Crystal  Symmetry  System  Theory  Remark  Result
VAlBO$_{4}$  Imma  -  r2SCAN  -  formation energy -2.54 eV per atom
ZrBa$_{3}$O$_{5}$  P2/c  -  r2SCAN  -  volume 18.1 Å³ per atom
NiSbO$_{3}$  R$\bar{3}$  -  r2SCAN+U  -  shear modulus 88 GPa; Young's modulus 221 GPa
Be5B12  R3m  (02-21) surface  r2SCAN  -  surface energy 1.82 J/m²
Sn$_{5}$Zn$_{3}$Ir$_{2}$  P1  -  r2SCAN  -  volume 22.0 Å³ per atom
Sr$_{2}$GeO$_{3}$  P6$_{3}$cm  -  r2SCAN  -  density 5.06 g/cm³; energy above competing phases 317 meV/atom; cohesive energy 4.94 eV/atom
Zn$_{3}$Ir$_{4}$RuMg$_{2}$Y$_{2}$  Pm  -  r2SCAN  the magnetic order is undecided  largest atomic moment 0.61 μB; magnetisation 0.00 T; size of the spin polarisation at Fermi level 0.00 %; lead of parallel spins over the best other order -3 meV per magnetic atom
V$_{2}$SiSe$_{5}$  P$\bar{1}$  -  r2SCAN+rVV10  the magnetic order is undecided  largest atomic moment 2.06 μB; magnetisation 0.25 T; lead of parallel spins over the best other order 0.0 meV per magnetic atom
La6VN  P4/nmm  -  r2SCAN  -  formation energy -0.37 eV per atom
GeS$_{4}$  P1  -  r2SCAN+rVV10  -  calculated band gap 2.54 eV
NbGa$_{2}$O$_{5}$  Cc  -  r2SCAN  -  formation energy -2.34 eV per atom
Mn$_{6}$ZrGe$_{5}$Sb  P$\bar{6}$m2  -  r2SCAN  the magnetic order is undecided  largest atomic moment 2.58 μB; magnetisation 0.00 T; size of the spin polarisation at Fermi level 0.00 %; lead of parallel spins over the best other order -2 meV per magnetic atom